Calculated properties

Ag₆GeSO₈ in I4₁/amd, Mo_Ag center (5-fold site), 1-in-12 replacement by r2SCAN meta-GGA (remark: doubtful: the run may have ended in a false, metastable or unconverged electronic or spin state) → substitution energy 0.4 eV
Zr2ZnN in R-3m, Hf substituting for Zr, 1 in 14 by r2SCAN-L (remark: doubtful: it includes the strain energy of another functional's geometry) → substitution energy 0.0 eV
fluorite-type PtSn2 in Fm-3m, Pb substituting for Sn, 1 in 16 by DFT (PBEsol) → substitution energy 0.5 eV
ZnSnBi₂ in I4̄2d, Pb_Sn center, 1-in-8 replacement by DFT-LDA (remark: doubtful: it includes the strain energy of another functional's geometry) → substitution energy 0.2 eV
Ti₃AlC in R3̄m, W_Al center, 1-in-7 replacement by HSE06 hybrid DFT → substitution energy 1.4 eV
ZrPdAg in P4/nmm, Mo substituting for Zr, 1 in 8 by SevenNet-l3i5 (machine-learned potential) → substitution energy 1.3 eV
GeBi₂Te₄ in R3̄m, W_Bi center, 1-in-8 replacement by rVV10 → substitution energy 2.5 eV
chalcopyrite-type CuPN₂, vanadium dopant on a P site, 1-in-10 replacement by HSE06 hybrid DFT → substitution energy -0.7 eV
Ba₂CuO₃ in Immm, Be_Cu center, 1-in-5 replacement by r2SCAN-L (remark: doubtful: it includes the strain energy of another functional's geometry) → substitution energy -2.6 eV
NaScP₂S₆ in Fdd2, I_S center (site 2 of 3), 1-in-24 replacement by PET-OMat-S (machine-learned potential) → substitution energy 0.7 eV
wurtz-kesterite Ag₂ZnSiS₄, Se_S center (site 2 of 4), 1-in-16 replacement by PET-OMat-S (machine-learned potential) → substitution energy 0.3 eV
CsCl-type RuSi, Sc_Ru center, 1-in-16 replacement by PET-OMat-S (machine-learned potential) → substitution energy 1.8 eV
ScRhIn₅ in P4/mmm, Y_Sc center, 1-in-4 replacement by r2SCAN+SOC → substitution energy -0.5 eV
HfNb₃CN₂ in C2, vanadium dopant on a Nb site (site 3 of 3), 1-in-15 replacement by optB88-vdW (remark: doubtful: it includes the strain energy of another functional's geometry) → substitution energy 0.3 eV
ordered In₀.₅Ga₀.₅BP₂ in Amm2, Pb_In center, 1-in-4 replacement by r2SCAN meta-GGA → substitution energy 2.1 eV
LaCu₁₀In in Pmmm, Pt_Cu center (site 3 of 5), 1-in-20 replacement by r2SCAN+rVV10 → substitution energy -1.0 eV
Fe₂Rh₆B in Fm3̄m, C_B center, 1-in-4 replacement by r2SCAN meta-GGA → substitution energy 0.9 eV
LaY₂Ni₉ in C2/m, Pd_Ni center (site 3 of 3), 1-in-27 replacement by HSE06 hybrid DFT → substitution energy -0.8 eV
Ba₄PdAg₃ in Pmm2, In_Pd center, 1-in-4 replacement by r2SCAN meta-GGA → substitution energy 0.2 eV
Y₃Ru₂In in P4/mmm, Pb_In center, 1-in-4 replacement by HSE06 hybrid DFT → substitution energy 0.0 eV
In₂Al₅As₇ in R3m, Hg_In center (site 1 of 2), 1-in-6 replacement by HSE06 hybrid DFT (remark: doubtful: it includes the strain energy of another functional's geometry) → substitution energy 1.5 eV
AgBC₄N₄ in P4̄3m, Cu incorporated on the B sublattice, 1 in 4 by DFT (PBEsol) → substitution energy 3.9 eV
LaAu₂Zn₂ in I4/mmm, Mg_Zn center, 1-in-10 replacement by r2SCAN meta-GGA → substitution energy -0.2 eV
In₄Al₂NP₅ in Pm, Sn_P center (site 4 of 5), 1-in-10 replacement by SCAN+rVV10 (remark: doubtful: it includes the strain energy of another functional's geometry) → substitution energy 2.2 eV